Task: estimate the PBE result for zinc-blende NbN.
Answer: N(E) within ~0.2 eV of EF 0.694 states/eV per atom, mean Fermi speed 3.738 10⁵ m/s and ΔE relative to P63/mmc 399.8 meV per atom

Task: estimate the MACE-MPA-0 (machine-learned potential) result for NaNbN₂ in R3̄m (uniaxial strain ∥ [11̄00]: -1%).
Answer: volume per atom 12.3 Å³/atom

Task: estimate the rigid-ion Morse (force field) result for CaZn₅O₆ in R3.
Answer: c44 41.35 GPa, Hill-averaged Poisson ratio 0.380, longitudinal sound velocity vl (polycrystalline) 5.805 km/s, transverse sound velocity vt of the polycrystalline aggregate 2.551 km/s and θD from the mean sound velocity 370.4 K

Q: What does PBE+D3(BJ) give for In₆Ga₂Se₅S₃ in Pm (-2.4% biaxial strain in (001), no Poisson relaxation)?
A: The average electron effective mass is 0.13 m_e.

Task: estimate the PBE+D3(BJ) result for Cs₂SnPbCl₃Br₃ in Pm (P = 4.5 GPa).
Answer: hole conductivity effective mass (directional harmonic mean) 0.262 m_e

Q: What does PW91 give for a two-dimensional structure of TaNbS₄?
A: The N(E) within ~0.2 eV of EF is 0.761 states/eV per atom.

Q: What does GLLB-SC give for GeHf₂N₄ in Pm?
A: The average electron effective mass is 0.43 m_e.

Q: What does PBE give for SnGeSi2O8 in C2 (-1% biaxial strain in the (010) plane)?
A: The volume per atom is 16.0 Å³/atom.